First-principles data

r²SCAN+rVV10 gives Im-3m Ta(110) on P-4m2 AlGaAs2(100) [zincblende (110)] a minimum interfacial distance of 2.48 angstrom and a dipole-induced potential shift at the interface of 0.67 eV.
r²SCAN+rVV10 gives a Ta2GaC (0001)/Li2CN2 (101) junction a minimum interfacial distance of 2.24 angstrom and a dipole-induced potential shift at the interface of 2.81 eV.